Calculations on MgZnO₂ in space group Pmc2₁ with 3.12% Sb substitution on the Zn sublattice, 6.6×10²⁰ cm⁻³ (ordered alloy, periodic array of neutral dopants, at the undoped r2SCAN lattice, site symmetry m, no spin-orbit coupling) with DFT (r2SCAN) (remark: not checked against measurements; another form is close in energy, and other methods may prefer it) yield an average energy of the Sb p states in the conduction band above the VB edge of 4.50 eV, a bottom of the Sb p level in the conduction band (above the valence band edge) of 4.20 eV, a Sb p level top in the CB, measured from the VBM of 4.91 eV, a filling of the conduction-band Sb p level of 0.0 % and a share on Sb of the Sb p level in the conduction band of 37 %.
With hybrid DFT (HSE06), we obtain for interstitial Ru in WO3 [P21/c] (remark: a lower state may be missing; a less sure level; may be too shallow; less sure for a partly filled d or f shell; the host's gap is unsure; this method missed its lab check) an E(2+/+) - E_VBM of 3.02 eV and an E_CBM - E(2+/+) of 0.15 eV.
With DFT (r2SCAN), we obtain for H interstitial in amorphous In-W-O (In:W = 5:1) (remark: a learned potential made the glass; the activation energy is too high, to judge by measurements on In-Ga-Zn oxides) a standard deviation over samples of the long-range migration barrier from the deepest site, charge +1 of 0.22 eV.
With rev-vdW-DF2, we obtain for the band of the antisymmetric C-H stretch of CH3 bonded to Si (the lower in wavenumber of 2 such; one mode per cell) at the reacting site after the step SiMe3(NMe2) → SiMe3* + NMe2* on bare β-Si3N4(0001) (1.5 nm² cell) (remark: not checked against measurements; the product may have lower forms) an integrated IR absorption intensity per cell, polarised along the surface normal of 4.5 km/mol.
Calculations on the reaction GeCl2(g) + Cl* → GeCl3* (insertion in a surface bond) at a surface Ge atom on Ge(001) surface with a 2×1 surface unit cell and Cl termination (2.56 nm² cell) with r2SCAN+rVV10 yield a Ge–Ge distance for the bond formed in the reaction, in the product of 2.44 Å and a Ge-Cl bond length of the newly formed bond in the product of 2.17 Å.
With r2SCAN+rVV10, we obtain for one triplet O2 molecule in a-Zr₂Al₂O₇ (at one cell's lowest site, centred 1.71 Å from the nearest atom of the undisturbed glass, closest contact O to O 2.21 Å) (remark: not checked against measurements; a learned potential made the glass; the search can miss sites where the gas takes an electron or reacts; the gas is partly an ion, which semilocal DFT favours; some of the gas's spin passes to the glass) a solution energy E_sol (gas-phase reference, negative = bound) of 1.52 eV and a vibrational zero-point contribution to the solution energy E_sol of 0.06 eV.
Calculations on an ordered monolayer of the phosphonic acid C12H27O3P (R-PO(OH)2 → RPO3* + H2, R = dodecyl) on bare Ni(111) (4.81 molecules per nm², 1 per cell) with rev-vdW-DF2 (remark: this kind of calculation missed its lab check; such changes were mostly too negative) yield a work function difference (coated minus uncoated) of -1.23 eV.
Calculations on an F atom (bonded to Ir of the surface; one of 3 alike) of reacted ClF3 (split into Cl (on Ir) and 3 × F (on Ir)) on Ir(111) (clean surface) (coverage 0.98 per nm²) with RPBE ΔSCF on r2SCAN+rVV10 geometries (remark: not checked against measurements; other products may be lower) yield a ΔEB(F 1s) + Φ(adsorbate-free surface), relative to the average over 3 F bonded to Cl in gaseous ClF₃ of -5.73 eV.
Calculations on an In atom (bonded to 6 O at 2.06 to 2.30 Å) in non-crystalline In-Zn oxide of metal composition In:Zn = 5:1 (defect-free, quenched sample 6) with HSE06 on r2SCAN geometries (remark: such values missed their lab check, which had only other elements; a learned potential made the glass) yield a ¹¹⁵In quadrupolar coupling constant C_Q of -150 MHz.
Calculations on Nb_i in amorphous W₅₀Si₂₀N₃₀ (relaxed from the largest voids, mean over sites) with DFT (r2SCAN) (remark: a learned potential made the glass) yield a Nb Bader charge in the transition state for the lowest-barrier migration hop of 1.24 e, a QTAIM atomic volume of Nb at the saddle point of the hop with the smallest migration barrier of 13.3 Å3, a magnetic moment of Nb at the easiest hop's saddle of 0 μ_B and a distance from Nb to its nearest atom at the easiest hop's saddle of 2.08 Å.
Calculations on Al(CH₃)₂Cl* → Al(CH₃)₂* + Cl* on Al/Sc-terminated Al₃Sc(111) with 3.0 Cp/nm² preadsorbed (2.03 nm² cell) with rev-vdW-DF2 (remark: the saddle has no imaginary mode on a rigid slab; the surface itself rearranges; may include a further rebuilding of the surface) yield an aluminum-chlorine distance in the activated complex (bond being broken) of 2.92 Å, a net charge on the adsorbate at the saddle point (Bader partitioning) of -0.92 e and a zero-point energy correction to the forward activation energy of -0.02 eV.
Calculations on the reaction Cu(dmap)2* → Cu(dmap)* + dmap* on Al-terminated θ-CuAl2(001) precovered with 2.7 CH3CH(CH2)CH3 per nm² (1.83 nm² cell, dmap: 1-dimethylamino-2-propoxide) with rev-vdW-DF2 (remark: this method missed its lab check on clean surfaces' barriers; the surface itself rearranges; the layer rearranges into a higher form than its reference, and a lower one may exist; the search may have missed a lower arrangement of the layer; any barrier to entering the layer is left out) yield an ETS − E(gas-phase reactant) of -4.02 eV.
Calculations on the complex formed by a N substitutional on O and a N substitutional on O in hexagonal La₂O₃ (charge -1, spin 1/2, on the O site with 6 La at a mean 2.73 Å and the O site with 4 La at a mean 2.39 Å, about Cs symmetry, nucleus: La with 6 O at 2.37 to 2.76 Å and 1 N at 2.75 Å, 2.75 Å from the atom with the most spin) with DD-PBE0 on HSE06 geometries (remark: this charge is never the stable one) yield a site spin magnetisation (Voronoi-cell integration) of -0.002 electrons.
Calculations on a Co substitutional on Zr in monoclinic ZrO₂ [P2₁/c] (charge -2, spin 3/2, about C1 symmetry, nucleus: Zr with 7 O at 1.97 to 2.34 Å, 3.85 Å from the atom with the most spin) with hybrid DFT (HSE06) (remark: not checked against measurements) yield a ⁹¹Zr quadrupole coupling constant CQ of -23.0 MHz and a ηQ of 0.41.
With DFT (r2SCAN), we obtain for palladium at the Σ5 (001) twist grain boundary in face-centered cubic copper (one solute atom per 0.64 nm²) (remark: only its sign was checked against measurements) a Rice-Wang change in work of separation per solute atom, solute at its most stable site on either fracture surface (negative if embrittling) of 0.18 eV and a change in the Griffith work of interfacial separation due to the solute (most stable site on either fracture surface) of 0.05 J m-2.
Calculations on Mn on Al's site in wurtzite AlN [P63mc] (charge +1, spin 3/2, about Cs symmetry, nucleus: Al with 4 N at 1.87 to 1.94 Å, 3.11 Å from the atom with the most spin, mean of 2 alike) with DD-PBE0 on HSE06 geometries yield a ²⁷Al quadrupolar coupling constant of 4.58 MHz and a site spin magnetisation (Voronoi-cell integration) of 0.007 electrons.
Calculations on SiHMe3 adsorbed on bare GaN(10-10) (coverage 1.01 per nm², intact) with r2SCAN+rVV10 (remark: at best metastable, as a reacted form is lower in r2SCAN+rVV10) yield a net Bader charge of the adsorbate of 0.08 e and a vacuum energy level shift on adsorption of -1.02 eV.
With PBEsol ΔSCF on r2SCAN+rVV10 geometries, we obtain for a C atom (in C5MoO5; bonded to O, and to 3 Pt of the surface) of reacted Mo(CO)6 (split into C5MoO5 (on Pt) and CO (on Pt)) on Pt(111) (clean surface) (coverage 0.94 per nm²) (remark: its lab check passed, but had no case like this; other products may be lower) an EB(C 1s) (EF = 0, calibrated to one experimental line) of 285.91 eV.
With r2SCAN+rVV10, we obtain for the reaction Mg-O + NH3 → Mg-NH2 + H-O of one molecule with one Mg-O bond in amorphous MgSiO3 (at one 2.09 Å bond picked as typical, with the attacked Mg bonded to 5 O, and the leaving O to 1 Si and 3 Mg at angles of 91°, 95° and 104° to the bond, in the product) (remark: a learned potential made the glass; other bonds change too) a r(Mg_attacked–O_leaving) of 3.25 Å, a d(Mg–N) between the attacked atom and the N from the molecule of 2.12 Å, a N–H distance (N from the molecule, H the transferred atom) of 3.38 Å and a d(O_leaving–H_transferred) of 0.99 Å.
Calculations on the complex formed by a vanadium substitutional on Si and a missing C atom in 4H-SiC (4H polytype, charge +2, spin 1/2, on the hexagonal site of C and the quasi-cubic site of Si, about Cs symmetry, nucleus: Si with 4 C at 1.88 to 1.91 Å, 3.31 Å from the atom with the most spin) with PBEsol on HSE06 geometries (remark: the isotropic part lacks core polarization) yield an isotropic hyperfine interaction with the ²⁹Si nucleus of -28.9 MHz and a ²⁹Si dipolar hyperfine coupling T (A∥ = a_iso + 2T) of -1.87 MHz.
Calculations on Zr diffusing by the vacancy mechanism in Ta₂C [P3̄m1] (on Ta's site, paired with a vacancy of Ta) with DFT (r2SCAN) yield a μ(Zr) in the lowest-energy state of 0.2 μ_B, a ΔV_rel (ground state) of 1.0 Å3 and a nearest zirconium-carbon separation in the lowest-energy state of 2.28 Å.
With DFT (PBEsol), we obtain for perovskite KTaO₃:Nb (6 Nb_Ta per 8 f.u.) (one quasi-random cell, stress-free, space group Cm) (remark: not checked against measurements; one mode may be slightly unstable) a calculated band gap of 2.07 eV.
Calculations on a Hf substitutional on Ir in IrAl [Pm3̄m] with DFT (r2SCAN) yield a q_Bader(Hf) of 1.18 e, a Hf magnetic moment of 0.48 μ_B, a relaxation volume of 10.0 Å3, a d_min(Hf-Al) of 2.71 Å and a d_min(Hf-Ir) of 2.96 Å.
Calculations on germanium on the arsenic sublattice at the As-core 30° Shockley partial dislocation in GaAs [F4̄3m] (Burgers vector 1/6⟨112⟩, line along ⟨110⟩, glide plane (111), core structure: glide set, with its core atoms paired along the line, one defect per 16.0 Å of line) with DFT (r2SCAN) (remark: this method missed its lab check in Si; includes the potential of a charged line, which depends on the cell) yield a binding energy to the dislocation (positive = attractive) at a Fermi level 0.1 eV above the VBM of 0.61 eV and a binding energy to the dislocation (positive = attractive) at a Fermi level 0.65 eV above the VBM of 0.61 eV.